DFT results

Cs<sub>2</sub>SnCl<sub>4</sub>I<sub>2</sub> (I4/mmm) by DFT-HSE06 -> calculated E<sub>gap</sub> 2.36 eV
Ga4NAs2Sb (I-42m) by DFT-PBEsol -> volume 20.3 Å3/atom
AgZnGaS<sub>3</sub> (Cm) by DFT-r2SCAN -> enthalpy of formation -0.75 eV per atom
RbAu<sub>2</sub>PSe<sub>4</sub> (I222), at 1.5 GPa by evGW0@r2SCAN -> calculated E<sub>gap</sub> 2.19 eV